Relaxed structures from a DFT study of interstitial H near the interface of HfO2/SiO2 on Si(110)

They can include metastable forms and reference structures, such as a clean host or a free molecule. Learned potentials proposed many of the starting structures, and made any amorphous part.

A periodic cell (H5Hf34O130Si122, charge +1), relaxed in r2SCAN:
291
Lattice="10.8885 0 0 0 11.549 0 -0.6497 0.8591 35.8661" pbc="T T T"
Si 2.388 5.848 0.157
Si 8.006 5.993 0.249
Si 6.693 7.966 0.243
Si 2.533 9.861 0.241
Si 6.746 3.954 0.325
Si 1.17 7.906 0.308
Si 7.888 10.027 0.321
Si 2.569 2.13 0.447
Si 1.216 0.221 0.547
Si 6.482 0.367 0.509
Si 8.086 2.041 0.499
Si 1.09 3.936 0.515
Si 3.913 5.957 2.068
Si 5.29 7.902 2.171
Si 3.873 9.796 2.216
Si 5.342 4.064 2.256
Si 9.319 5.973 2.253
Si 10.708 7.909 2.271
Si 9.313 9.845 2.254
Si 5.166 0.201 2.39
Si 10.748 0.164 2.438
Si 9.419 2.092 2.403
Si 3.918 2.176 2.357
Si 10.677 4.049 2.424
Si 2.574 5.981 4.098
Si 6.623 0.18 4.233
Si 7.969 2.113 4.246
Si 2.527 2.153 4.249
Si 6.645 4.067 4.215
Si 7.993 5.991 4.195
Si 1.172 7.886 4.197
Si 6.601 7.888 4.151
Si 2.55 9.789 4.189
Si 7.978 9.803 4.198
Si 1.23 0.181 4.292
Si 1.19 4.084 4.285
Si 5.261 0.194 6.141
Si 3.915 2.131 6.142
Si 5.267 4.058 6.125
Si 3.897 5.976 6.078
Si 9.344 5.985 6.129
Si 5.262 7.888 6.088
Si 10.725 7.891 6.141
Si 3.915 9.809 6.122
Si 9.342 9.807 6.134
Si 10.706 0.188 6.151
Si 9.351 2.124 6.168
Si 10.705 4.063 6.198
Si 2.563 5.964 8.05
Si 7.968 5.982 8.035
Si 6.591 7.888 8.024
Si 1.203 11.738 8.028
Si 6.612 0.2 8.062
Si 2.558 2.123 8.065
Si 7.979 2.126 8.095
Si 1.199 4.047 8.114
Si 6.619 4.049 8.055
Si 1.211 7.902 8.058
Si 2.57 9.822 8.068
Si 7.955 9.806 8.055
Si 9.384 5.999 9.908
Si 10.666 11.721 9.867
Si 3.883 2.131 10.014
Si 9.377 2.121 10.011
Si 5.295 4.024 10.006
Si 10.692 4.07 10.027
Si 3.907 5.932 10.008
Si -0.165 7.92 9.961
Si 5.237 7.886 9.956
Si 3.901 9.829 10.038
Si 9.317 9.809 9.976
Si 5.269 11.753 9.993
Si 1.095 11.725 11.746
Si 2.354 2.148 11.839
Si 6.814 4.025 11.839
Si 8.061 5.992 11.809
Si 6.662 7.864 11.812
Si 2.517 5.959 11.945
Si 1.217 7.882 11.867
Si 6.675 11.769 11.882
Si 8.105 2.078 12.002
Si 2.509 9.847 11.977
Si 8.017 9.806 11.96
Si 1.036 4.069 12.053
Si 5.3 4.096 13.546
Si 5.148 0.418 13.623
Si 3.801 2.296 13.601
Si 5.336 7.973 13.72
Si -0.121 11.698 13.72
Si 3.963 5.975 13.802
Si 9.27 6.022 13.814
Si -0.062 7.79 13.799
Si 4.079 9.911 13.762
Si 9.481 9.681 13.862
Si 10.422 3.999 14.005
Si 9.229 1.877 14.146
O 1.254 11.845 14.675
H 5.815 0.715 14.895
H 8.3 6.168 14.935
O 6.332 8.307 14.983
O 3.239 2.691 15.147
O 5.538 3.995 15.23
O 3.252 5.344 15.238
O 0.854 7.756 15.207
O 8.744 9.3 15.294
O 8.23 1.494 15.416
O 3.85 9.719 15.394
H 1.386 4.834 15.49
O 0.486 4.435 15.651
Si 4.015 3.97 15.854
Si 7.26 9.214 15.947
O 6.845 10.783 16.09
Si 1.259 11.516 16.249
O 0.44 10.125 16.365
Si 7.602 0.575 16.636
Si 0.94 8.603 16.583
Si 3.453 9.91 16.928
O 0.492 1.128 17.006
O 2.689 11.343 16.966
O 2.433 8.664 17.208
Si -0.056 4.59 17.269
O 9.457 5.421 17.337
O 3.941 3.923 17.438
O 7.189 8.492 17.369
O 6.515 1.403 17.529
O 8.783 11.646 17.636
O -0.037 8.008 17.693
O 10.491 3.19 17.936
O 1.139 5.334 18.03
O 4.546 9.93 18.118
Si 0.499 1.922 18.391
O 7.076 5.892 18.61
Si 8.66 5.773 18.703
O 1.946 2.308 19.007
Si 6.511 1.802 19.114
O 9.006 7.337 19.175
Hf 6.862 7.941 19.207
O 7.32 3.163 19.326
Si 10.497 8.026 19.253
Hf 3.668 3.72 19.388
Hf 9.112 11.145 19.506
O -0.131 1.051 19.632
O 5.004 2.07 19.748
Si 1.303 5.604 19.662
O 4.79 7.913 19.674
Si 4.244 9.49 19.676
O 2.883 5.619 19.894
O 7.723 9.628 19.892
O 7.253 0.614 19.979
O 0.624 7.036 20.021
O 10.391 9.474 19.96
O 9.025 4.972 20.06
O 2.745 9.811 20.131
O 0.602 4.397 20.458
O 5.052 4.78 20.497
Hf 7.022 4.545 20.725
O 5.245 10.127 20.771
O 6.729 6.714 21.004
Hf 1.618 1.462 21.082
O 3 2.969 21.147
Hf 4.503 6.642 21.432
O 9.043 11.305 21.538
Hf 6.923 10.774 21.64
O 3.189 12.041 21.794
Hf 10.115 4.661 21.925
Hf 4.597 2.118 22.012
O 3.105 7.972 22.02
O 0.734 11.209 21.982
O 6.406 3.063 22.054
O 9.565 7.455 22.079
Hf 10.011 9.445 22.238
Hf 2.507 10.002 22.15
O 8.103 5.032 22.516
O 7.817 9.214 22.604
O 5.662 12.022 22.636
O 9.46 2.88 22.68
O 1.027 2.175 22.825
O 3.418 5.578 22.803
Hf 7.757 7.13 22.815
O 0.963 8.791 22.95
O 0.541 5.55 22.983
O 5.63 7.412 23.097
Hf 10.149 0.89 23.239
Hf 1.796 6.987 23.464
O 3.766 2.9 23.733
Hf 7.59 2.916 23.755
O 3.799 10.025 23.762
O 8.239 0.982 23.88
O 9.811 10.5 23.896
O 5.995 4.69 24.438
Hf 4.029 4.849 24.552
Hf 4.903 8.498 24.628
O 6.307 10.133 24.615
Hf 4.981 11.683 24.593
O 8.355 6.731 24.747
O 6.058 1.885 24.792
Hf 1.916 2.305 24.757
O 3.353 7.129 24.829
O 0.194 1.162 25.013
O 3.139 0.775 25.261
O 2.089 4.288 25.276
O 0.701 6.814 25.354
Hf 8.291 10.537 25.415
O 7.973 3.525 25.646
Hf 7.165 5.452 26.017
O 5.877 7.087 25.996
O 9.733 9.22 26.002
Hf 9.814 7.34 26.122
O 8.88 12.035 26.483
O 4.534 9.249 26.601
O 5.29 11.816 26.644
Hf 6.454 2.349 26.743
O 3.898 5.426 26.654
Hf 1.752 5.686 26.82
O 1.605 2.053 26.889
O 7.382 9.821 27.067
Hf -0.098 12.073 27.055
O 4.406 2.575 27.175
O 8.588 6.148 27.331
Hf 3.264 0.801 27.421
O 6.237 4.284 27.398
O 1.747 10.846 27.38
Hf 4.474 7.348 27.466
O 0.147 4.664 27.567
O 2.463 7.56 27.606
Hf 5.75 10.21 27.936
O -0.098 7.401 27.978
Hf 1.127 9.048 28.264
Hf 4.404 4.183 28.421
O 6.806 1.672 28.533
O -0.424 1.755 28.493
O 2.464 4.562 28.48
O -0.505 10.451 28.461
Hf 1.042 3.047 28.709
O 5.368 8.507 28.946
Hf 9.774 5.67 28.983
O 4.909 6.061 29.03
O 4.306 11.441 29.019
O 2.642 1.836 29.263
O 8.019 11.298 29.625
O 8.255 4.623 29.731
Si 9.483 10.629 29.81
Si 7.306 1.166 29.971
O 0.195 4.341 30.134
O 1.731 8.976 30.077
O 4.692 3.293 30.305
O 9.157 9.156 30.284
Hf 4.109 1.142 30.601
O 8.347 2.191 30.632
O 9.755 6.745 30.644
Hf 5.354 7.21 30.646
O 6.034 0.911 30.928
O -0.502 11.456 30.859
Si 8.172 3.742 31.077
O 7.222 7.502 31.058
Si 8.779 7.895 31.194
O 3.987 8.399 31.372
Si 2.392 8.479 31.489
O 0.417 2.295 31.615
Si 0.052 3.883 31.703
Si 5.189 4.039 31.71
O 4.815 5.584 31.713
O 6.786 3.897 31.886
O 1.797 7.023 31.881
Si -0.239 0.879 32.107
O 9.391 4.079 32.115
O 3.278 11.76 32.114
O 1.106 4.641 32.662
O 9.011 8.358 32.729
O 1.984 9.488 32.674
O 4.414 3.079 32.794
O 9.267 1.105 32.913
Si 2.264 11.013 33.129
O 0.84 11.766 33.095
Si 1.287 6.188 33.157
O -0.18 6.626 33.647
Si 9.58 7.687 34.062
Si 4.336 3.043 34.425
Si 8.949 1.147 34.486
O 2.272 6.406 34.452
O 2.738 10.943 34.693
O 8.124 2.486 34.902
O 2.791 3.056 34.903
O 5.096 4.396 34.929
O 8.412 6.893 34.853
H 5.129 8.801 34.927
O 8.17 11.323 34.887
O 5.016 1.677 34.989
O 10.249 8.836 34.989
O -0.523 1.26 35.218
H -0.511 4.621 35.248

A periodic cell (H5Hf34O130Si122, charge +1), relaxed in r2SCAN:
291
Lattice="10.8885 0 0 0 11.549 0 -0.6497 0.8591 35.8661" pbc="T T T"
Si 2.384 5.856 0.161
Si 8.002 6.006 0.248
Si 6.69 7.98 0.244
Si 2.529 9.871 0.241
Si 6.743 3.966 0.324
Si 1.167 7.915 0.309
Si 7.886 10.039 0.329
Si 1.214 0.232 0.547
Si 6.481 0.379 0.518
Si 2.568 2.141 0.452
Si 8.083 2.053 0.501
Si 1.086 3.945 0.521
Si 3.908 5.97 2.072
Si 5.286 7.916 2.171
Si 3.869 9.81 2.218
Si 5.338 4.078 2.257
Si 9.314 5.987 2.254
Si 10.703 7.922 2.272
Si 9.309 9.858 2.261
Si 5.162 0.215 2.397
Si 10.743 0.178 2.437
Si 9.414 2.106 2.406
Si 3.915 2.19 2.361
Si 10.672 4.063 2.429
Si 2.569 5.998 4.104
Si 6.617 0.196 4.243
Si 7.963 2.129 4.249
Si 6.639 4.083 4.216
Si 7.987 6.007 4.197
Si 1.166 7.902 4.2
Si 6.596 7.903 4.151
Si 2.545 9.805 4.191
Si 7.972 9.818 4.205
Si 1.225 0.197 4.292
Si 2.522 2.17 4.253
Si 1.185 4.1 4.289
Si 3.911 2.151 6.146
Si 5.261 4.079 6.126
Si 3.889 5.995 6.087
Si 9.336 6.004 6.133
Si 5.255 7.906 6.086
Si 10.718 7.909 6.144
Si 3.908 9.827 6.124
Si 9.335 9.826 6.141
Si 5.254 0.212 6.152
Si 10.701 0.207 6.15
Si 9.345 2.142 6.17
Si 10.698 4.082 6.202
Si 1.202 0.21 8.025
Si 7.96 6.005 8.04
Si 6.583 7.909 8.019
Si 6.603 0.221 8.078
Si 2.55 2.147 8.066
Si 7.972 2.147 8.096
Si 1.19 4.068 8.118
Si 6.613 4.07 8.056
Si 2.554 5.986 8.064
Si 1.198 7.923 8.064
Si 2.562 9.838 8.07
Si 7.948 9.828 8.063
Si 9.376 6.023 9.915
Si 10.666 11.747 9.861
Si 9.369 2.139 10.009
Si 3.872 2.158 10.018
Si 5.288 4.049 10.005
Si 10.681 4.096 10.028
Si 3.898 5.953 10.027
Si -0.175 7.947 9.973
Si 5.234 7.905 9.95
Si 3.891 9.846 10.04
Si 9.309 9.846 9.986
Si 5.247 11.774 10.006
Si 1.09 11.742 11.742
Si 2.324 2.182 11.829
Si 6.81 4.041 11.834
Si 8.069 6.007 11.829
Si 6.692 7.902 11.778
Si 1.223 7.898 11.868
Si 6.607 11.806 11.923
Si 8.073 2.08 11.984
Si 2.532 5.981 11.988
Si 2.508 9.869 11.983
Si 8.002 9.859 11.968
Si 1.014 4.105 12.059
Si 5.301 4.13 13.542
Si 3.716 2.419 13.619
Si 5.073 0.519 13.69
Si 5.379 8.057 13.668
Si -0.132 11.71 13.709
Si 9.277 6.04 13.847
Si 4.047 6.078 13.813
Si -0.056 7.81 13.796
Si 4.08 9.966 13.773
Si 9.479 9.695 13.859
Si 10.372 3.978 13.996
Si 9.194 1.875 14.111
O 1.241 11.864 14.67
O 6.374 8.338 14.942
H 5.763 0.789 14.956
H 8.294 6.201 14.953
O 3.072 2.975 15.118
O 5.547 3.946 15.218
O 0.874 7.819 15.186
O 3.488 5.589 15.331
O 8.772 9.324 15.31
O 8.227 1.502 15.408
O 3.868 9.684 15.396
H 1.33 3.757 15.574
O 0.428 4.166 15.667
Si 4.048 4.126 15.871
Si 7.277 9.231 15.936
O 6.85 10.796 16.073
Si 1.266 11.533 16.243
O 0.438 10.155 16.402
Si 7.61 0.581 16.63
Si 0.944 8.626 16.581
Si 3.463 9.916 16.924
O 2.715 11.361 16.925
O 0.531 1.175 16.989
O 2.429 8.69 17.224
Si -0.079 4.492 17.282
O 9.457 5.361 17.309
O 3.973 3.956 17.446
O 7.18 8.496 17.351
O 6.521 1.399 17.53
O 8.794 11.65 17.629
O -0.033 7.993 17.669
O 10.448 3.143 18.046
O 1.126 5.253 18.011
O 4.55 9.941 18.12
Si 0.507 1.888 18.42
O 7.078 5.87 18.585
Si 8.662 5.744 18.677
O 1.957 2.289 19.018
Si 6.521 1.785 19.116
O 9.008 7.312 19.133
Hf 6.865 7.918 19.185
Si 10.499 7.997 19.229
O 7.331 3.145 19.331
Hf 3.681 3.702 19.389
Hf 9.115 11.112 19.494
O -0.092 0.973 19.635
Si 1.3 5.559 19.639
O 4.795 7.904 19.664
Si 4.251 9.483 19.674
O 5.016 2.052 19.752
O 2.88 5.589 19.873
O 10.395 9.438 19.95
O 7.727 9.602 19.879
O 7.262 0.591 19.973
O 9.029 4.964 20.047
O 0.619 6.994 19.986
O 2.753 9.804 20.135
O 0.608 4.367 20.465
O 5.058 4.769 20.497
Hf 7.03 4.531 20.721
O 5.251 10.112 20.773
O 6.738 6.7 20.99
Hf 1.638 1.437 21.091
O 3.015 2.95 21.154
Hf 4.513 6.631 21.428
O 9.055 11.281 21.525
Hf 6.933 10.756 21.634
O 3.205 12.021 21.807
Hf 10.121 4.653 21.92
Hf 4.61 2.103 22.02
O 3.111 7.955 22.014
O 0.747 11.186 21.991
O 6.417 3.05 22.052
O 9.575 7.43 22.065
Hf 10.022 9.423 22.228
Hf 2.517 9.982 22.155
O 8.108 5.017 22.51
O 7.829 9.193 22.591
O 5.679 12.004 22.637
O 9.475 2.868 22.676
O 1.04 2.151 22.831
O 3.43 5.563 22.799
Hf 7.766 7.115 22.804
O 0.971 8.768 22.948
O 0.549 5.532 22.983
O 5.639 7.399 23.088
Hf 10.162 0.87 23.238
Hf 1.807 6.967 23.462
O 3.776 2.886 23.738
Hf 7.604 2.901 23.75
O 3.812 10.007 23.765
O 8.253 0.968 23.876
O 9.813 10.478 23.887
O 6.004 4.68 24.433
Hf 4.038 4.835 24.551
Hf 4.918 8.481 24.627
O 6.323 10.116 24.612
Hf 4.996 11.665 24.594
O 8.364 6.728 24.74
O 6.068 1.872 24.785
Hf 1.927 2.288 24.76
O 3.366 7.115 24.826
O 0.203 1.141 25.014
O 3.153 0.759 25.263
O 2.097 4.274 25.276
O 0.711 6.8 25.353
Hf 8.305 10.52 25.416
O 7.983 3.513 25.641
Hf 7.176 5.441 26.01
O 5.886 7.074 25.994
O 9.758 9.215 26.007
Hf 9.825 7.332 26.119
O 8.886 12.021 26.484
O 4.547 9.237 26.6
O 5.311 11.805 26.644
Hf 6.462 2.339 26.737
O 3.905 5.415 26.653
Hf 1.76 5.672 26.82
O 1.613 2.038 26.889
O 7.395 9.794 27.062
Hf -0.09 12.059 27.056
O 4.413 2.563 27.17
O 8.6 6.135 27.324
Hf 3.274 0.787 27.42
O 6.243 4.276 27.388
O 1.754 10.833 27.381
Hf 4.482 7.336 27.466
O 0.156 4.65 27.568
O 2.472 7.549 27.606
Hf 5.767 10.196 27.936
O -0.089 7.388 27.975
Hf 1.133 9.036 28.263
Hf 4.414 4.17 28.418
O -0.417 1.743 28.493
O 6.807 1.685 28.536
O 2.474 4.546 28.479
O -0.499 10.439 28.466
Hf 1.049 3.035 28.71
O 5.379 8.494 28.946
Hf 9.782 5.66 28.98
O 4.916 6.049 29.029
O 4.318 11.429 29.017
O 2.649 1.82 29.26
O 8.016 11.297 29.603
O 8.261 4.616 29.728
Si 9.475 10.62 29.805
Si 7.308 1.165 29.968
O 0.202 4.333 30.134
O 1.731 8.967 30.078
O 4.692 3.282 30.306
O 9.128 9.149 30.272
Hf 4.114 1.129 30.598
O 8.352 2.184 30.633
O 9.759 6.744 30.637
Hf 5.356 7.198 30.647
O 6.04 0.903 30.927
O -0.519 11.444 30.864
Si 8.174 3.736 31.074
O 7.223 7.48 31.071
Si 8.777 7.886 31.192
O 3.988 8.389 31.369
Si 2.394 8.471 31.491
O 0.414 2.287 31.613
Si 0.053 3.876 31.703
Si 5.189 4.03 31.71
O 4.811 5.575 31.712
O 6.787 3.891 31.881
O 1.797 7.016 31.884
Si -0.247 0.872 32.107
O 9.393 4.075 32.113
O 3.276 11.755 32.112
O 1.103 4.636 32.666
O 9.02 8.36 32.722
O 1.99 9.482 32.676
O 4.416 3.075 32.799
O 9.263 1.106 32.916
Si 2.262 11.008 33.128
O 0.834 11.755 33.09
Si 1.284 6.183 33.161
O -0.184 6.623 33.648
Si 9.582 7.691 34.059
Si 4.334 3.05 34.429
Si 8.949 1.156 34.49
O 2.267 6.407 34.456
O 2.734 10.948 34.692
O 8.122 2.495 34.905
O 2.789 3.067 34.907
O 5.095 4.404 34.928
O 8.408 6.906 34.851
H 5.129 8.818 34.926
O 8.174 11.333 34.898
O 5.011 1.684 34.998
O 10.251 8.842 34.984
O -0.518 1.276 35.213
H -0.515 4.629 35.254

A periodic cell (H5Hf34O130Si122, charge +1), relaxed in r2SCAN:
291
Lattice="10.8885 0 0 0 11.549 0 -0.6497 0.8591 35.8661" pbc="T T T"
Si 2.417 5.849 0.136
Si 8.029 5.99 0.238
Si 6.723 7.966 0.22
Si 2.555 9.86 0.234
Si 6.771 3.951 0.308
Si 1.197 7.904 0.299
Si 7.919 10.024 0.305
Si 2.595 2.127 0.435
Si 1.24 0.221 0.535
Si 6.511 0.361 0.493
Si 8.11 2.039 0.486
Si 1.119 3.935 0.483
Si 3.947 5.959 2.042
Si 5.324 7.904 2.147
Si 5.373 4.065 2.239
Si 9.348 5.974 2.238
Si 3.905 9.796 2.201
Si 9.347 9.843 2.235
Si 3.953 2.176 2.334
Si 10.74 7.907 2.26
Si 5.198 0.199 2.372
Si 10.777 0.164 2.425
Si 9.449 2.092 2.385
Si 10.706 4.05 2.387
Si 2.614 5.983 4.069
Si 6.638 7.891 4.124
Si 6.662 0.179 4.209
Si 8.003 2.114 4.23
Si 2.565 2.155 4.222
Si 1.229 4.086 4.236
Si 6.681 4.069 4.195
Si 8.027 5.993 4.181
Si 1.212 7.885 4.181
Si 2.586 9.79 4.174
Si 8.016 9.803 4.177
Si 1.269 0.184 4.271
Si 3.94 5.981 6.048
Si 5.304 0.194 6.115
Si 10.75 0.193 6.129
Si 3.96 2.132 6.109
Si 9.393 2.127 6.147
Si 5.309 4.062 6.104
Si 10.747 4.066 6.141
Si 9.385 5.989 6.112
Si 5.303 7.894 6.058
Si 10.77 7.891 6.124
Si 3.954 9.812 6.102
Si 9.395 9.808 6.103
Si 1.249 0.192 8.006
Si 6.674 0.192 8.024
Si 2.606 2.123 8.027
Si 1.248 4.05 8.036
Si 6.67 4.056 8.03
Si 2.608 5.971 8.017
Si 8.011 5.993 8.021
Si 1.25 7.903 8.045
Si 6.643 7.904 7.984
Si 2.608 9.822 8.049
Si 8.019 9.808 8.021
Si 8.026 2.13 8.081
Si -0.172 11.725 9.849
Si 3.981 2.109 9.94
Si -0.142 4.082 9.927
Si 9.427 6.008 9.898
Si 5.292 7.906 9.909
Si 5.325 11.727 9.94
Si 9.43 2.121 9.996
Si 5.346 4.034 9.974
Si 3.976 5.957 9.961
Si -0.12 7.924 9.958
Si 3.925 9.826 10.025
Si 9.364 9.817 9.958
Si 2.482 2.118 11.743
Si 1.133 11.745 11.737
Si 6.852 4.022 11.815
Si 1.26 4.076 11.786
Si 8.09 5.996 11.8
Si 6.698 7.883 11.776
Si 2.633 5.994 11.91
Si 1.247 7.867 11.878
Si 8.047 9.82 11.931
Si 6.673 11.759 11.86
Si 8.114 2.06 11.969
Si 2.525 9.848 11.98
O 0.395 3.86 13.21
Si 5.37 4.083 13.545
Si 5.146 0.426 13.615
Si 3.828 2.335 13.588
Si 5.372 7.993 13.683
Si -0.108 11.72 13.708
Si 4.073 5.992 13.79
Si -0.051 7.808 13.82
Si 4.09 9.914 13.772
Si 9.173 6.133 13.891
Si 9.475 9.703 13.856
Si 9.111 1.781 14.187
Si 9.999 3.973 14.16
O 1.241 11.869 14.685
H 5.862 0.681 14.864
H 8.137 6.36 14.93
O 6.352 8.294 14.966
O 3.248 2.779 15.106
O 5.604 3.943 15.221
O 0.838 7.806 15.23
O 3.464 5.459 15.265
O 8.715 9.376 15.288
O 8.118 1.377 15.425
O 3.845 9.711 15.401
Si 4.067 4.021 15.847
H 0.107 4.274 15.867
Si 7.243 9.195 15.962
O 6.745 10.729 16.175
Si 1.243 11.549 16.262
O 0.414 10.165 16.399
Si 0.91 8.637 16.615
Si 7.521 0.514 16.693
Si 3.439 9.926 16.933
O 0.482 1.181 17.002
O 2.683 11.366 16.956
O 2.404 8.699 17.232
Si -0.205 4.518 17.335
O 3.977 3.918 17.434
O 9.332 5.392 17.377
O 7.194 8.438 17.367
O 6.462 1.383 17.572
O -0.076 8.031 17.712
O 8.737 11.618 17.663
O 1.014 5.28 18.045
O 10.356 3.142 18.075
O 4.52 9.939 18.136
Si 0.454 1.91 18.425
Si 8.581 5.782 18.748
O 6.998 5.899 18.663
O 1.9 2.329 19.02
Si 6.474 1.802 19.151
O 8.955 7.343 19.194
Hf 6.805 7.953 19.221
O 7.268 3.173 19.349
Si 10.453 8.015 19.272
Hf 3.633 3.722 19.376
Hf 9.084 11.129 19.535
O -0.128 0.987 19.648
Si 1.233 5.567 19.666
O 4.735 7.916 19.686
Si 4.202 9.498 19.694
O 4.966 2.064 19.779
O 2.817 5.589 19.861
O 7.68 9.632 19.902
O 7.229 0.622 20.014
O 0.57 7.009 20.029
O 10.353 9.456 19.996
O 8.966 4.989 20.102
O 2.706 9.83 20.149
O 0.544 4.381 20.503
O 4.997 4.791 20.52
Hf 6.966 4.552 20.752
O 5.212 10.122 20.788
O 6.685 6.734 21.028
Hf 1.587 1.469 21.102
O 2.965 2.973 21.152
Hf 4.468 6.655 21.455
O 9.011 11.298 21.561
Hf 6.888 10.779 21.662
O 3.153 12.046 21.819
Hf 4.556 2.126 22.022
Hf 10.065 4.683 21.961
O 3.064 7.979 22.032
O 0.7 11.211 22.013
O 6.365 3.066 22.074
O 9.531 7.442 22.109
Hf 2.467 10.009 22.172
Hf 9.977 9.44 22.266
O 8.044 5.034 22.548
O 7.787 9.214 22.622
O 5.627 12.027 22.649
O 9.427 2.893 22.707
O 0.995 2.177 22.844
O 3.381 5.586 22.816
Hf 7.717 7.133 22.839
O 0.507 5.551 23.017
O 0.928 8.791 22.974
O 5.588 7.415 23.12
Hf 10.118 0.895 23.258
Hf 1.763 6.988 23.484
O 3.733 2.911 23.747
Hf 7.555 2.924 23.77
O 3.763 10.03 23.782
O 8.204 0.985 23.892
O 9.779 10.506 23.918
O 5.964 4.693 24.462
Hf 3.999 4.857 24.565
Hf 4.867 8.507 24.649
O 6.274 10.139 24.628
Hf 4.949 11.691 24.605
O 6.028 1.89 24.81
Hf 1.887 2.315 24.769
O 8.326 6.732 24.768
O 3.323 7.132 24.848
O 0.166 1.17 25.029
O 3.11 0.786 25.272
O 2.063 4.297 25.293
O 0.676 6.825 25.374
Hf 8.259 10.548 25.431
O 7.947 3.529 25.662
Hf 7.139 5.456 26.037
O 5.854 7.095 26.013
O 9.693 9.222 26.015
Hf 9.786 7.345 26.139
O 8.857 12.046 26.496
O 4.503 9.252 26.619
O 3.879 5.43 26.668
O 5.255 11.818 26.654
Hf 6.434 2.351 26.759
Hf 1.729 5.694 26.834
O 1.583 2.062 26.903
O 7.355 9.841 27.087
Hf -0.122 12.082 27.067
O 4.388 2.58 27.188
Hf 3.241 0.81 27.432
O 6.222 4.284 27.423
O 8.563 6.154 27.35
O 1.73 10.853 27.387
Hf 4.454 7.351 27.484
O 0.125 4.671 27.578
O 2.443 7.564 27.619
O -0.119 7.411 27.993
Hf 5.719 10.219 27.951
Hf 1.114 9.055 28.27
Hf 4.381 4.189 28.431
O 6.796 1.645 28.536
O -0.443 1.761 28.508
O 2.442 4.572 28.495
O 10.368 10.456 28.462
Hf 1.025 3.052 28.721
Hf 9.76 5.679 28.994
O 4.892 6.066 29.046
O 5.354 8.51 28.958
O 4.286 11.452 29.033
O 2.632 1.852 29.275
O 8.244 4.633 29.748
O 8.022 11.297 29.662
Si 9.487 10.632 29.822
Si 7.301 1.166 29.982
O 0.183 4.353 30.14
O 1.736 8.992 30.078
O 4.699 3.304 30.307
O 9.177 9.155 30.293
Hf 4.105 1.156 30.609
O 8.34 2.198 30.634
O 9.749 6.743 30.665
Hf 5.352 7.218 30.656
O 6.028 0.918 30.939
O -0.477 11.455 30.858
Si 8.17 3.746 31.089
O 7.221 7.521 31.064
Si 8.779 7.901 31.205
O 3.992 8.413 31.383
Si 2.396 8.488 31.486
O 0.429 2.302 31.605
Si 0.053 3.888 31.706
Si 5.194 4.046 31.713
O 4.818 5.59 31.727
O 6.789 3.902 31.905
O 1.81 7.023 31.86
Si -0.22 0.884 32.101
O 9.394 4.074 32.127
O 3.287 11.754 32.113
O 1.114 4.645 32.659
O 9.01 8.368 32.739
O 1.977 9.487 32.677
O 4.418 3.071 32.785
O 9.286 1.11 32.901
Si 1.306 6.193 33.141
Si 2.273 11.01 33.128
O 0.856 11.777 33.097
O -0.156 6.642 33.634
Si 9.6 7.693 34.059
Si 4.357 3.034 34.415
O 2.299 6.412 34.43
Si 8.972 1.15 34.475
O 2.759 10.94 34.687
O 8.145 2.488 34.888
O 2.812 3.045 34.89
O 5.117 4.388 34.916
O 8.445 6.881 34.851
H 5.162 8.804 34.902
O 8.198 11.323 34.871
O 5.042 1.669 34.974
O -0.622 8.841 34.989
O -0.502 1.266 35.21
H -0.469 4.616 35.206
